First-principles data

Crystal  Space group  System  Functional  Mean atomic volume [Å³ per atom]
Ti2Sn3O10  Cmmm  -  r2SCAN  11.4
Rh7Ru3  C2/m, No. 12  -  r2SCAN  13.7
Ag2ZrF7  C2/c  -  r2SCAN+rVV10  11.7
Ca2K2O7Si2  P-31m, No. 162  -  r2SCAN  13.4
Ca2HgS4Zn  I-42m, No. 121  -  HSE06  26.7
Sc6CP2  P21/c  -  PBEsol  17.9
AlFe6Ga  Cmmm, No. 65  -  r2SCAN  12.1
Co5FeGa2  P4/mmm, No. 123  -  r2SCAN  11.5
GeRu2V2  I4/mmm, No. 139  -  r2SCAN  13.3
CaGe2O6Ti  P-1, No. 2  NM calculation  r2SCAN  13.7
Ca8N5  F-43m, No. 216  -  r2SCAN  20.4
Hf2NiGa3  R-3m  -  r2SCAN  15.7
N4Ti2Zr  Cmcm, No. 63  -  HSE06  10.2
CdGe2MgP4  I-4, No. 82  -  r2SCAN+rVV10  22.0
Cl3CsZn  C2/m, No. 12  -  r2SCAN+rVV10  29.9
NScZr4  C2/c, No. 15  -  r2SCAN  20.3